MgCO2NH (I4/m) | a learned potential, on a structure that the potential relaxed and DFT didn't | equilibrium volume V_0 from ML force field relaxation only (no DFT relaxation): 15.51 Å³ per atom | ΔE_f with both energy and relaxation from an ML potential instead of DFT: -1.425 eV atom⁻¹ | ΔE_MLIP vs. competing phases (MLIP-relaxed, not DFT-relaxed): 150 meV per atom
O7 Ti1 Y2 (P212121) | r2SCAN+rVV10 | volume: 11.8 Å³ per atom
Hf3 N5 Sc1 (P-1) | r²SCAN | magnetization M: 0.00 μ_B/atom
Cr1 Te4 V1 (P21/c) | r2SCAN+rVV10 | magnetization M: 0.00 μ_B/atom
Ag2 Hf1 Mg1 O4 (Pbcn) | r²SCAN | calculated VBM–CBM gap: 2.28 eV
Na2Mg3Pb2 (P-42c), (001) surface | r²SCAN | work function: 2.91 eV
Cu2 Ge1 Mg1 Te4 (I-42m) | r2SCAN+rVV10 | density ρ: 5.44 g/cm^3 | energy relative to competing phases: 31 meV per atom | crystal binding energy relative to isolated atoms: 3.33 eV atom⁻¹
Mn7 O8 Sr1 (P3m1) | r2SCAN+U (remark: the magnetic order is undecided) | magnetization M: 0.31 μ_B/atom
Ba2 C1 (Fm-3m) | r²SCAN | density ρ: 5.52 g/cm^3 | crystal binding energy relative to isolated atoms: 3.33 eV atom⁻¹ | D(E_F): 0.088 per eV per atom
Be4Si2BPN8 (P1) | r²SCAN | shear elastic modulus: 208 GPa | modulus of elasticity: 490 GPa
Ge1 O1 S4 V3 (Pbam) | r2SCAN+rVV10 | E_form: -1.14 eV atom⁻¹
Co1 Hf2 La1 N4 (Pmma) | r²SCAN | volume: 12.3 Å³ per atom
Ca4 Ir3 Mg1 O14 (R-3m) | r²SCAN (remark: the magnetic order is undecided) | maximum atomic magnetic moment μ_max: 0.63 Bohr magnetons | μ_0M: 0.23 T | absolute DOS spin polarization at E_F: 73 % | ferromagnetic stabilization energy relative to the lowest competing magnetic order: 0.7 meV per magnetic atom
Al1 B1 Fe1 O4 (Pnma) | r2SCAN+U | shear elastic modulus: 72 GPa | modulus of elasticity: 191 GPa
Mn1 O8 Tc3 (C222) | r²SCAN (remark: the magnetic order is undecided) | magnetization M: 0.50 μ_B/atom
Mn1 Nb3 P4 (P-6m2) | r2SCAN+rVV10 | E_form: -0.98 eV atom⁻¹